Calculated properties

| Crystal | Space group | System | Method | Remark | Result |
|---|---|---|---|---|---|
| zircon (ZrSiO4) | - | oxygen monovacancy neighboring yttrium incorporated on the zirconium sublattice, charge 0, spin 1/2, about Cs symmetry, nucleus: Si with 3 O at 1.61 to 1.62 Å, with the most spin | r²SCAN on HSE06 geometries | this charge is never the stable one | net spin on the atom (in its Voronoi cell) 0.543 electrons |
| otherwise H-terminated Si(110) | - | band of the scissor of GeH2 bonded to Ge and Si (one mode per cell) at the reacting site after the step Ge2H6(g) → Ge2H5* + H* (at two bonded surface atoms (bare Si and bare Si)), in-plane cell area of 1.3 nm² | r²SCAN+rVV10 | the product may have lower forms | harmonic wavenumber 850 cm-1; harmonic wavenumber with D in place of H 605 cm-1 |
| β-silicon nitride | - | oxygen interstitial neighboring hafnium incorporated on the silicon sublattice, charge -1, spin 1/2, about C1 symmetry, nucleus: O with 1 Si at 1.79 Å, 1 Hf at 2.04 Å and 1 N at 2.06 Å, part of the defect and with the most spin | r²SCAN on HSE06 geometries | this charge is never the stable one; in a test radical the isotropic part was over 25% off the all-electron value | isotropic ¹⁷O hyperfine coupling a -64.2 MHz; axial ¹⁷O hyperfine coupling b (A∥ = a + 2b) -77.2 MHz |
| a-InGaZnO (In:Ga:Zn = 3:2:1) | - | O atom (bonded to 1 In, 1 Ga and 1 Zn; 3.20 Å from the defect) at an O vacancy (charge +2; the missing O was bonded to 1 Ga and 3 Zn; nearest metals Zn at 2.4 Å, Zn at 2.5 Å, Zn at 2.6 Å, Ga at 2.7 Å and In at 3.1 Å) | r2SCAN | such values missed their lab check; a learned potential made the glass | quadrupole coupling C_Q of ¹⁷O 3.94 MHz; field-gradient asymmetry η 0.80 |
| adsorbed SiH2I on the Si-terminated (111) surface of C54-phase TiSi2 at a N(CH3)2 precoverage of 3.7 nm⁻² | - | in-plane cell area 1.36 nm² | rev-vdW-DF2 | this method missed its lab check on clean surfaces | formation energy (against SiH4(g), HI(g) and H2(g)) -1.05 eV; change in adsorption energy from the clean surface (positive if weaker) 0.44 eV |
| CH2CHCH2* dissociation into CH2CCH2* and H* on Si-terminated NiSi2(111) with 15.6 preadsorbed Ni atoms per nm² | - | in-plane cell area 1.15 nm² | RPBE//rev-vdW-DF2 | not checked against measurements | reaction energy (each species adsorbed separately) 1.00 eV |
| the reaction Co(acac)2(g) + 1/2 chd(g) → Co(s) + 9/2 C2H4(g) + 4 CO(g) | - | acac: acetylacetonate, chd: 1,3-cyclohexadiene | RPBE//rev-vdW-DF2 | this method missed its lab check, putting depositions too far uphill | electronic reaction energy 5.10 eV; reaction free energy with each gas at 1 bar (200 °C) -0.92 eV; reaction free energy with each gas at 1 bar (300 °C) -2.05 eV; reaction free energy with each gas at 1 bar (400 °C) -3.17 eV |
| Ge-doped wurtzite Zn0.67Mg0.33O with Ge on 4.17% of cation sites and charge-compensating vacancies on 4.17% of cation sites | - | stress-free, Zn28Mg16Ge2O48 SQS supercell, one configuration | LDA | not checked against measurements | electromechanical coupling kt² 17.0 % |
| rutile-structured SnO2(110) after surface fluorination to 9.3 F/nm² | - | reaction Sn(PMe3)* + 4 F* → Sn vacancy + SnF4(PMe3)(g) at a top Sn atom (originally bonded to 5 O and 1 F), surface area of 1.29 nm² per cell | r²SCAN+rVV10 | not checked against measurements; a state may be metastable; sensitive to the slab's thickness | desorption energy of the etch product 4.92 eV |
| OsAl | Pm-3m | Ta migration by the vacancy mechanism, on Al's site, paired with a vacancy of Al | r2SCAN | not checked against measurements; activation energies built on it missed their lab check | migration barrier (in all three dimensions) 5.22 eV; top of the highest hop in which the guest moves (above the lowest guest-vacancy pair) 5.22 eV |
| Ir(111), with a quarter layer of O in fcc hollows (2×2) | - | Ti atom (in Br3Ti; bonded to 3 Br, and to 2 O of the surface) of reacted TiBr4 (split into Br3Ti (on Ir and O) and Br (on Ir)), coverage 0.98 per nm² | r²SCAN on r²SCAN+rVV10 geometries | other products may be lower | Bader charge of Ti (ground state) 1.96 e; Bader charge of Ti (with the core hole, counting its charge) 1.64 e; adsorbate's gain of Bader electrons with the core hole (which overstates the charge transfer) 1.16 |
| gas-phase protolysis Rh(C2H4)2(acac) + PH3 → Rh(C2H4)2(PH2) + Hacac | - | Hacac: acetylacetone (enol), acac: acetylacetonate | transition-state theory with Eckart tunneling on PW6B95-D3(BJ)//ωB97X-D3(BJ) | the same calculation in ωB97M-V missed its lab check on rates | log10 of the rate constant in cm³ molecule⁻¹ s⁻¹ (100 °C, high-pressure limit) -24.3; log10 of the rate constant in cm³ molecule⁻¹ s⁻¹ (200 °C, high-pressure limit) -21.9; log10 of the rate constant in cm³ molecule⁻¹ s⁻¹ (300 °C, high-pressure limit) -20.3; log10 of the rate constant in cm³ molecule⁻¹ s⁻¹ (400 °C, high-pressure limit) -19.2 |
| a-GeO2 | - | reaction Ge-O + HCl → Ge-Cl + H-O of one molecule with one Ge-O bond, scission of one 1.74 Å bond chosen for its low-energy product, with 4 O around the attacked germanium and 2 Ge subtending 136° at the leaving oxygen | r²SCAN+rVV10 | this method missed its lab check on reaction energies; a learned potential made the glass; the attacked bond doesn't fully break | free energy of reaction (each gas at 1 bar, 25 °C) -0.43 eV; free energy of reaction (each gas at 1 bar, 400 °C) 0.14 eV; free energy of reaction (each gas at 1 bar, 900 °C) 0.87 eV |
| a bilayer of GaSe-type In2SSe (Se-In-In-S from the bottom) on GaSe-type In2SSe (S-In-In-Se from the bottom) in AbbA BccB stacking | - | sites lettered from the bottom, anions in capitals | LDA | not checked against measurements | interlayer spacing between the facing atomic planes 2.900 Å; electrostatic potential step (vacuum above minus below) -21.5 mV; interlayer shear mode of rigid layers 14.5 cm-1; interlayer breathing mode of rigid layers 26.2 cm-1; mean electrostatic potential at the upper layer's atoms minus the lower's -21.6 mV |
| first transition state in the aqueous cleavage of the Si-O bond of SiF-O at a bridgehead of the cage Si(OSiH2O)3SiH (a cluster model of SiO2) by HF2⁻ | - | 3 further explicit waters, etchant at 1 mol/L, associative path; at this point: Si-F forms | B3LYP-D4/C-PCM | - | Si-O distance (bond to the leaving group) 1.671 Å; magnitude of the imaginary frequency 142 cm-1; Si-F distance (forming bond) 2.203 Å; angle between the forming bond and the bond to the leaving group 177 degrees |
| 4H-silicon carbide | - | ruthenium interstitial, 4H polytype, charge +1, spin 1/2, about Cs symmetry, nucleus: Si with 4 C at 1.86 to 1.93 Å and 1 Ru at 2.63 Å, 2.63 Å from the atom with the most spin | HSE06 | - | net spin on the atom (in its Voronoi cell) 0.008 electrons; net s spin on the atom (in its PAW sphere) 0.004 electrons; net p spin on the atom (in its PAW sphere) 0.003 electrons |
| reaction AlF3(g) + Si2Cl6(g) → Al(SiCl3)F2(g) + SiCl3F(g) | - | - | ωB97X-D3(BJ) | - | Al-F distance (reacting bond in the first reactant) 1.64 Å; Al-F Mayer bond order (reacting bond in the first reactant) 1.15; Hirshfeld charge on the Al in the first reactant 0.86 e; Si-Si distance (reacting bond in the second reactant) 2.31 Å; Si-Si Mayer bond order (reacting bond in the second reactant) 0.90; Hirshfeld charge on the Si at the reaction site in the second reactant 0.24 e |
| corundum (aluminum oxide) | - | nickel incorporated on the aluminum sublattice, charge -2, spin 1/2, about C1 symmetry, nucleus: O with 3 Al at 1.78 to 1.86 Å and 1 Ni at 1.98 Å, 1.98 Å from the atom with the most spin | HSE06 | - | principal ¹⁷O hyperfine value (smallest in size) -6.60 MHz; principal ¹⁷O hyperfine value (middle in size) -7.44 MHz; principal ¹⁷O hyperfine value (largest in size) -15.2 MHz; core-polarization part of the isotropic ¹⁷O hyperfine coupling 1.01 MHz |
| Br-substituted a-HfO2 that started with 6.7 OH per nm², with 1.7 Br per nm² replacing OH | - | recoil ejection of HfBr from the surface, COM kick to HfBr along the outward normal, E_recoil = 16.45 eV, 5 Hf-O bonds to slab, group's Hf at depth 2.58 Å from topmost atom, A_cell = 1.19 nm², T = 0 K, one run | r²SCAN molecular dynamics | may be off, as the trajectory didn't conserve energy well; a learned potential made the glass | gain in potential energy (at 172.28 fs) 11.69 eV; gain in potential energy (at 223.28 fs) 12.77 eV; gain in potential energy (at 271.28 fs) 11.96 eV; gain in potential energy (at 323.1 fs) 13.15 eV |
| ligand-exchange equilibrium [Sb(C2H4NO2)(OH)2(H2O)] + C2H5NO2 ⇌ [Sb(C2H4NO2)2(OH)(H2O)] + H2O in water | - | ligand, in any protonation state: glycinate | r²SCAN-D4/SMD//B3LYP-D4 with 12 explicit outer waters | not checked against measurements, and ωB97M-V/SMD's mean absolute error on binding constants is 2.5 log units; a species may have a lower form | log10 of the equilibrium constant at 25 °C 2.4 |
| amorphous SiO2 layer between (110)-oriented molybdenum electrodes with an additional 1.8 oxygen atoms per square nanometre | - | La on Si's site (3.9 Å into the amorphous SiO2 from the electrode's outer plane; nearest its centre are La at 0.0 Å, O at 2.2 Å and O at 2.2 Å) in a stack | PBEsol on r²SCAN geometries | atoms' shifts narrowly missed their lab check; one small model of the interface; the stack has a lower, rebuilt form; includes a wider rearrangement of the stack; atoms move off their sites | initial-state Si 2p binding-energy shift caused by the defect (one atom 3.3 Å from the defect's centre) -0.61 eV; initial-state O 1s binding-energy shift caused by the defect (one atom 3.6 Å from the defect's centre) 0.16 eV; initial-state Si 2p binding-energy shift caused by the defect (one atom 3.7 Å from the defect's centre) -1.05 eV; initial-state O 1s binding-energy shift caused by the defect (one atom 3.7 Å from the defect's centre, the lower in value of 2 sorts there) -0.40 eV; initial-state O 1s binding-energy shift caused by the defect (one atom 3.7 Å from the defect's centre, the higher in value of 2 sorts there) 0.38 eV; initial-state Mo 3d binding-energy shift caused by the defect (one atom 3.9 Å from the defect's centre) 0.01 eV |
| Mn substituting for Si at the coincidence interface of tetragonal MoSi2(110) with N-terminated TiN(111) | - | substituting on the most open Si site, one solute atom per 0.71 nm², matched at 4:9 surface cells, rotated by 0.1°, TiN strained by 0.9% and 0.6% | r2SCAN | not checked against measurements; an idealized interface, with no sites tried inside the TiN; the solute relaxes over 1 Å off that site | segregation energy from a substitutional site in bulk MoSi2 (negative if bound) -1.26 eV |
| amorphous In-Ga oxide (In:Ga = 2:1) | - | O atom (bonded to 3 In and 1 Ga; 3.61 Å from the defect) at interstitial H (charge -1; as H on metal; nearest metals In at 1.7 Å, Ga at 2.6 Å, In at 2.8 Å, In at 3.0 Å and In at 3.4 Å) | r2SCAN | not checked against measurements; a learned potential made the glass; usually not the lowest form at this charge; includes a lasting rearrangement of the glass; without the cell's charged background, about 0.2 eV higher per unit of positive charge; with the core hole its sign may differ | initial-state O 1s binding-energy shift (relative to its element's mean in the defect-free film) -0.05 eV; initial-state O 1s binding-energy shift (relative to the same atom without the defect) -0.10 eV |
| a-InGaZnO (In:Ga:Zn = 2:1:2) | - | O atom (bonded to 3 In; 3.34 Å from the defect) at an O vacancy (charge +2; the missing O was bonded to 2 In and 1 Ga; nearest metals Ga at 2.0 Å, In at 2.2 Å, In at 2.5 Å, Ga at 3.3 Å and Zn at 3.6 Å) | LAK on r²SCAN geometries | such values missed their lab check; a learned potential made the glass; includes a lasting rearrangement of the glass | quadrupole coupling C_Q of ¹⁷O 4.69 MHz |